PET-OMAD-S (machine-learned potential) gives Ta2PbS6 [C2/m, No. 12] (remark: doubtful: it includes the strain energy of another functional's geometry) a formation energy per atom of -0.82 eV per atom.
GGA-PBE gives PbCaHfSnO6 [F-43m] (remark: doubtful: it includes the strain energy of another functional's geometry) a formation energy per atom of -2.29 eV per atom.
GGA-PBE gives Ga2AlN3 [R3] a formation energy per atom of -0.75 eV per atom.
MACE-MPA-0 (machine-learned potential) gives Sc3YAlN5 [R3m, No. 160] a formation energy per atom of -1.68 eV per atom.
GGA-PBE gives NaCoF3 [Cmcm, No. 63] a formation energy per atom of -2.12 eV per atom.
GGA-PBE predicts that ZrNbAu2 [Amm2, No. 38] has a formation energy per atom of -0.23 eV per atom.
LDA predicts that LaYAl2O6 [R32, No. 155] has a formation energy per atom of -3.66 eV per atom.
MACE-MPA-0 (machine-learned potential) gives RuCo2PdSi8 [P4/mmm, No. 123] a formation energy per atom of -0.37 eV per atom.